First-principles data

Task: estimate the r²SCAN result for C8TaW7 (space group P-6m2, #187).
Answer: net spin moment 0.00 Bohr magnetons per atom

Q: What does HSE give for MgAl2Si10O24 (space group P1)?
A: The calculated bandgap energy is 6.26 eV.

Task: estimate the r²SCAN result for a hydrogen interstitial in N4NbScTi2 (space group Cmmm, #65) (remark: in a cell of 16 atoms).
Answer: binding energy E_b of one inserted H atom -1.93 eV and lattice volume expansion due to a single hydrogen interstitial 4.6 Å3

Q: What does r²SCAN give for KS6Ta3 (space group P-62m, #189)?
A: The heat of formation is -1.38 eV/atom.